1. substitutional Cl at a top-layer Si site of the Si-terminated IrSi(011) surface, b < a < c setting, Cl relaxes off-site: rev-vdW-DF2 vertical position of Cl above the clean surface's outermost atoms 0.99 Å, distance of Cl from the ideal lattice position 1.78 Å, shortest Cl–Ir distance 2.39 Å, net charge on chlorine (Bader partitioning) -0.39 e, largest host-lattice atomic displacement u_max 0.32 Å
2. subsurface interstitial Cl under the Al-terminated Al3Ta(110) surface, 1.4 Cl atoms/nm², most stable site 2.15 to 5 Å deep: rev-vdW-DF2 (remark: metastable, as a structure with a displaced host atom lies over 1 eV lower) vertical position of Cl above the clean surface's outermost atoms -3.22 Å, shortest Cl–Al distance 2.20 Å, shortest Cl–Ta distance 2.31 Å, net charge on chlorine (Bader partitioning) -1.36 e
3. atomic Cl on the Al/Rh-terminated RhAl(110) surface, 1.3 Cl atoms/nm², most stable site: rev-vdW-DF2 vertical position of Cl above the clean surface's outermost atoms 1.85 Å, shortest Cl–Al distance 2.34 Å, shortest Cl–Rh distance 2.62 Å, net charge on chlorine (Bader partitioning) -0.64 e
4. Cl in place of one Al atom in the top plane of the Al/Ru-terminated RuAl(110) surface, Cl relaxes off the site: rev-vdW-DF2 vertical position of Cl above the clean surface's outermost atoms 1.48 Å, distance of Cl from the ideal lattice position 1.77 Å, shortest Cl–Ru distance 2.37 Å, net charge on chlorine (Bader partitioning) -0.46 e, largest host-lattice atomic displacement u_max 0.21 Å
5. chlorine incorporated substitutionally at one lattice site 4.0 Å into ferromagnetic nickel from its (111) surface: rev-vdW-DF2 vertical position of Cl above the clean surface's outermost atoms -3.81 Å, distance of Cl from the ideal lattice position 0.36 Å, shortest Cl–Ni distance 2.28 Å, net charge on chlorine (Bader partitioning) -0.48 e, change in the slab's magnetic moment -0.9 μB, largest host-lattice atomic displacement u_max 0.14 Å
6. Cl in place of one Ti atom 4.0 Å below the Al-terminated Al3Ti(110) surface, Cl relaxes off the site: rev-vdW-DF2 vertical position of Cl above the clean surface's outermost atoms -2.37 Å, distance of Cl from the ideal lattice position 1.66 Å, shortest Cl–Al distance 2.45 Å, shortest Cl–Ti distance 2.83 Å, net charge on chlorine (Bader partitioning) -1.02 e, largest host-lattice atomic displacement u_max 1.19 Å
7. substitutional Cl at a top-layer Si site of the Si-terminated PtSi(011) surface, b < a < c setting, Cl relaxes off-site: rev-vdW-DF2 (remark: metastable, as the impurity lies lower away from the site) vertical position of Cl above the clean surface's outermost atoms 1.07 Å, distance of Cl from the ideal lattice position 2.03 Å, shortest Cl–Pt distance 2.46 Å, net charge on chlorine (Bader partitioning) -0.43 e, largest host-lattice atomic displacement u_max 0.29 Å